DFT results

formula  space group  theory  remark  E_form [eV per atom]
Sr4CdInAg8Ga6  I-42m  r2SCAN  -  -0.31
Y2ScIrGa3Sn2  Amm2  PET-MAD-S 1.6 (machine-learned potential)  -  -0.78
TaPd2Cu intermetallic  I4/mmm  rev-vdW-DF2  -  -0.34
RhAsP  P2_1/c  PBEsol  -  -0.65
molybdenum tungsten nickel phosphide (Mo2WNi3P3)  Amm2  PBEsol  -  -0.60
TaNb3Ru5Co intermetallic  Cm  GAM  doubtful: it includes the strain energy of another functional's geometry  -0.17
HfZrCN  P3m1  r2SCAN+SOC  doubtful: it includes the strain energy of another functional's geometry  -1.38
scandium indium nitride (Sc5In3N8)  P4mm  HSE06  -  -1.18
vanadium silicide (V5Si)  Cmmm  OFR2  doubtful: it includes the strain energy of another functional's geometry  -0.26
K2InTiCl6  R-3  PBEsol  -  -1.63
SrMgAl4 intermetallic  P6/mmm  r2SCAN  -  -0.16
Ag3Zn6Ga2BO12  I222  LDA  doubtful: it includes the strain energy of another functional's geometry  -1.63
Ta2Ti2Mo5  Fmm2  SCAN+rVV10  doubtful: it includes the strain energy of another functional's geometry  -0.12
lanthanum cobalt rhodium carbide (La6CoRhC8)  P-1  r2SCAN  -  -0.43
Fe2Co2Ni3Au5 intermetallic  Cm  MACE-MPA-0 (machine-learned potential)  -  0.14
SrPtIn intermetallic  P-62m  r2SCAN+SOC  doubtful: it includes the strain energy of another functional's geometry  -0.82